optB88-vdW run on (001) BaCrO₄ surface [Cmcm], thickness t = 11.9 Å (remark: doubtful: it includes the strain energy of another functional's geometry) finished: surface energy = 0.39 J/m2
r²SCAN run on Ca6NiAs2 [P-62m], (10-10) surface, 20.4 Å film finished: surface energy = 0.48 J/m2
r2SCAN+SOC run on Mg3Ge2 [P43212], (101) surface, 9.9 Å film (remark: doubtful: it includes the strain energy of another functional's geometry) finished: surface energy = 0.65 J/m2
PET-OMat-S (machine-learned potential) run on Pd3Te2 [R32], (0001) surface, 10.6 Å film finished: surface energy = 0.86 J/m2
r²SCAN run on Ti6InSb2 [P-62m], (10-10) surface, 6.3 Å film finished: surface energy = 1.64 J/m2
PBEsol run on (001) SrV₂O₆ surface [C2/c], thickness t = 8.4 Å finished: surface energy = 0.43 J/m2
MACE-MPA-0 (machine-learned potential) run on Ta4WC5 [I4/mmm], (001) surface, 11.0 Å film finished: surface energy = 1.97 J/m2
N12 run on (101) Hf₅NbFe₄ surface [P4/mmm], thickness t = 6.1 Å (remark: doubtful: it includes the strain energy of another functional's geometry) finished: surface energy = 2.74 J/m2
HSE06 run on (112̄0) ilmenite-type ZnSnO₃ surface [R3̄], thickness t = 5.3 Å finished: surface energy = 1.15 J/m2
r²SCAN run on (101̄1) AgSnBi surface [R3̄m], thickness t = 11.5 Å finished: surface energy = 0.49 J/m2
PBEsol+SOC run on (100) NpFe₂Ge₂ surface [I4/mmm], thickness t = 4.0 Å (remark: doubtful: the reference from which the result counts may be unsound) finished: surface energy = 1.31 J/m2
PBEsol run on (100) AgSnMnTe₃ surface [P2₁/m], thickness t = 15.1 Å finished: surface energy = 0.40 J/m2
SevenNet-l3i5 (machine-learned potential) run on (110) V₅WRu₄ surface [P4/mmm], thickness t = 8.5 Å finished: surface energy = 1.96 J/m2
HSE06 run on (100) NbAu₄ surface [I4/m], thickness t = 9.6 Å (remark: doubtful: it includes the strain energy of another functional's geometry) finished: surface energy = 1.63 J/m2
PBEsol+D3 run on (100) KNaCdSnS₄ surface [I4̄], thickness t = 17.4 Å (remark: doubtful: it includes the strain energy of another functional's geometry) finished: surface energy = 0.46 J/m2
HSE06 run on (101) Pt₄Pd₅Ge₄ surface [I4/m], thickness t = 11.1 Å (remark: doubtful: it includes the strain energy of another functional's geometry) finished: surface energy = 1.31 J/m2
HSE06 run on (010) Pt₂B surface [Pnnm], thickness t = 13.9 Å (remark: doubtful: it includes the strain energy of another functional's geometry) finished: surface energy = 2.06 J/m2
r²SCAN run on (100) BaSe₂S surface [P4̄2₁m], thickness t = 7.1 Å finished: surface energy = 0.36 J/m2
HISS run on (112̄0) Sr₂Ag₂PBi surface [P3m1], thickness t = 9.3 Å (remark: doubtful: it includes the strain energy of another functional's geometry) finished: surface energy = 0.54 J/m2
SevenNet-0 (machine-learned potential) run on Ga5P4Sb [Cm], (010) surface, 5.9 Å film finished: surface energy = 0.60 J/m2
r²SCAN run on (010) TiTaO₄ surface [P2₁/c], thickness t = 9.4 Å finished: surface energy = 1.21 J/m2
HSE12 run on (112̄0) ordered Cd₀.₇₅Hg₀.₂₅S₀.₅Se₀.₅ surface [R3m], thickness t = 10.5 Å (remark: doubtful: it includes the strain energy of another functional's geometry) finished: surface energy = 0.31 J/m2
r²SCAN run on (110) Mg₃RhCu₂ surface [P4/mmm], thickness t = 4.4 Å finished: surface energy = 1.22 J/m2
r²SCAN run on (112̄0) Ca₃Mg₄Y₂ surface [P3̄m1], thickness t = 11.0 Å finished: surface energy = 0.76 J/m2
PET-OMat-S (machine-learned potential) run on (010) KAuCdS₂ surface [P2/c], thickness t = 21.4 Å finished: surface energy = 0.38 J/m2
mBEEF run on (001) Pd₄P surface [I4₁/a], thickness t = 8.3 Å (remark: doubtful: it includes the strain energy of another functional's geometry) finished: surface energy = 1.33 J/m2
PBEsol run on (010) FeCo₃Ge surface [Cmcm], thickness t = 14.1 Å finished: surface energy = 2.83 J/m2
SevenNet-l3i5 (machine-learned potential) run on (010) Cs₃IrF₆ surface [C2/m], thickness t = 6.4 Å finished: surface energy = 0.20 J/m2
PET-OMAD-S (machine-learned potential) run on (101) Zr₆C₂N surface [P4₂/mnm], thickness t = 9.5 Å finished: surface energy = 2.34 J/m2
r²SCAN run on CaIr2In7 [I4/mmm], (100) surface, 4.6 Å film finished: surface energy = 0.88 J/m2
r²SCAN run on ZrNb2MoN4 [P3m1], (11-20) surface, 7.5 Å film finished: surface energy = 2.22 J/m2
MS1 run on (112̄0) HfNi₂As₂ surface [P3̄m1], thickness t = 7.9 Å (remark: doubtful: it includes the strain energy of another functional's geometry) finished: surface energy = 1.31 J/m2